Cs2VI3F [Immm], under uniaxial strain of +3% in the [010] direction, other dimensions fixed
functional: GGA-PBEsol
average DOS within approximately ±0.2 eV of the Fermi level: 0.413 states/eV per atom
near-EF spin polarization: 100 %
max. atomic spin moment ms: 2.331 μB
E(ε) − E(0): 3.906 meV per atom
stress along the uniaxial loading direction (positive for tension): 1.183 GPa

tetragonal GeP [I4mm]
functional: PET-OMAD-S (machine-learned potential)
Voigt–Reuss–Hill shear modulus: 51.85 GPa
Hill-averaged Young's modulus: 127.8 GPa
elastic constant C11: 197.2 GPa
elastic constant C12: 69.63 GPa
elastic constant C13: 19.23 GPa
elastic constant C33: 134.8 GPa